DFT results

According to HSE06 ΔSCF on r2SCAN geometries, an O atom (neighbours Ga at 1.96 Å (which has 5 O), Zn at 1.96 Å (4 O), In at 2.17 Å (5 O), In at 2.22 Å (5 O); 2.54 Å from the defect) at interstitial H (charge -1; as H on metal; nearest metals In at 1.9 Å, In at 2.0 Å, Zn at 2.2 Å, Ga at 3.2 Å and Zn at 3.3 Å) in low-density a-InGaZnO4 model with ρ = 5.53 g·cm⁻³ (remark: not checked against measurements; a learned potential made the glass; usually not the lowest form at this charge; without the cell's charged background, about 0.2 eV higher per unit of positive charge) has a XPS chemical shift ΔEb of the O 1s level relative to its mean in the defect-free film of -0.10 eV.